Computed values

When Ba2AuAs in #225 is calculated with RS-DDH, the calculated minimum direct energy gap is 1.118 eV.
We ran HSE on In2P2S2Te5Se in #1 (uniaxial [010] strain of -0.5%) and found that its calculated minimum direct energy gap is 1.421 eV.
We ran HSE12s on GaAl3N3P in #38 and found that its calculated minimum direct energy gap is 0.338 eV and its hole conductivity effective mass (directional harmonic mean) is 0.327 m₀.
When ZrSn2S5Se in #156 (in the TiSn2S5Se lattice) is calculated with HSEsol, the calculated minimum direct energy gap is 1.950 eV.
We ran HSE on Na2SiSeO6 in #146 ((11-20) in-plane biaxial strain of +2.25%) and found that its calculated minimum direct energy gap is 5.029 eV, its strain energy is 6.457 meV/atom and its average in-plane stress (σxx + σyy)/2 (tensile > 0) is 4.531 GPa.
We ran r2SCAN+D3(BJ) on CsVOBrCl3 in #1 ((100)-plane biaxial strain: +2%, cell clamped out of plane) and found that its calculated minimum direct energy gap is 1.212 eV.
We ran SCAN on LiPS in P21/m (remark: doubtful: the gap is so narrow that the bands may be crossed or inverted) and found that its calculated minimum direct energy gap is 0.121 eV.
When CsZnCuSe2 in Cmme is calculated with LDA, the calculated minimum direct energy gap is 1.889 eV.